When K3(O2)I [P4/mmm, No. 123] is calculated with r²SCAN+rVV10, the shear modulus μ is 15 GPa and the Young's modulus (Y) is 38 GPa.

When Dy4HfMo3O14 [R-3, No. 148] is calculated with r²SCAN+U, the shear modulus μ is 95 GPa and the Young's modulus (Y) is 246 GPa.

We ran r²SCAN+rVV10 on Cd8SbAsP2I4 [P-4, No. 81] and found that its shear modulus μ is 10 GPa and its Young's modulus (Y) is 27 GPa.

We ran r²SCAN+D4 on Cd3Se4 [P-42_1m, No. 113] and found that its shear modulus μ is 16 GPa and its Young's modulus (Y) is 42 GPa.

We ran r2SCAN on Sr2Al2TiGeO6(BO3)2 [P-3, No. 147] and found that its shear modulus μ is 52 GPa and its Young's modulus (Y) is 136 GPa.

When HfZr7O12S4 [P21] is calculated with r2SCAN, the shear modulus μ is 97 GPa and the Young's modulus (Y) is 250 GPa.

We ran r2SCAN on Fe2Pd3 [Cmcm, No. 63] and found that its shear modulus μ is 43 GPa and its Young's modulus (Y) is 120 GPa.

We ran r²SCAN+rVV10 on Pb4Bi3 [P6_3/m, No. 176] and found that its shear modulus μ is 7 GPa and its Young's modulus (Y) is 19 GPa.

When ScAlCO [P6_3mc, No. 186] is calculated with r²SCAN+rVV10, the shear modulus μ is 128 GPa and the Young's modulus (Y) is 314 GPa.

When Ni3ZnC [Pm-3m] is calculated with r2SCAN, the shear modulus μ is 60 GPa and the Young's modulus (Y) is 166 GPa.

When TaNb2Sn [Cmcm, No. 63] is calculated with r2SCAN, the shear modulus μ is 58 GPa and the Young's modulus (Y) is 157 GPa.

We ran r2SCAN on Na2AlTaO5 [Cc, No. 9] and found that its shear modulus μ is 69 GPa and its Young's modulus (Y) is 174 GPa.

When ordered Sb2Te2.5Se0.5 [R-3m, No. 166] is calculated with r²SCAN+rVV10, the shear modulus μ is 20 GPa and the Young's modulus (Y) is 49 GPa.

When HfPd2Ag3 [P4/mmm, No. 123] is calculated with PBEsol, the shear modulus μ is 35 GPa and the Young's modulus (Y) is 96 GPa.

When Ru16Ge7Si9 [R3] is calculated with r2SCAN, the shear modulus μ is 102 GPa and the Young's modulus (Y) is 262 GPa.

We ran r2SCAN on GdZr2Ni2RuSb3 [P3m1] and found that its shear modulus μ is 66 GPa and its Young's modulus (Y) is 167 GPa.